{"formula": "tetragonal ditungsten boride (112)", "sg": "#140", "xc": "r2SCAN", "surface formation energy [J/m^2]": 3.56}